DFT results

| Crystal | Case | Theory | Remark | Calculated band gap (counting any defect levels) [eV] |
|---|---|---|---|---|
| Pca2_1 Hf0.5Zr0.5O2:(Y,Gd) with 3.12% Y and 3.12% Gd on the cation sublattice and 1.56% charge-compensating V_O on the O sublattice | fully relaxed Hf15Zr15YGdO63 supercell, one special quasi-random structure | HSE06 | not checked against measurements; 4f levels left out | 4.94 |